First-principles data

formula & space group & expt. & functional & atomisation energy per atom within the random phase approximation (RPA) [eV atom⁻¹] & RPA-calculated E_form [eV atom⁻¹] \\
\hline
zinc-blende MgSe & F-43m & MgSe (phase not stated): cohesive energy = 662 kJ/mol (heats of formation), formation enthalpy = -65.2 kcal/mol (298 K) & the RPA on formation and cohesion (on r2SCAN's orbitals) & 3.39 & -1.517 \\